Calculated properties

With DFT (PBE), we obtain for substitutional aluminum on the germanium site (site 5 of 5) in SiGe$_5$N$_8$ (Pm) (substituted fraction x = 1/10) (remark: doubtful) a total spin moment per cell of 0.000 Bohr magnetons and a largest local magnetic moment (spin contribution) of 0.000 Bohr magnetons.
With DFT (r2SCAN), we obtain for Sb substituting for Sn in HfSn3S8 (R-3m) (1 in 6) an energy of substitution of 0.93 eV.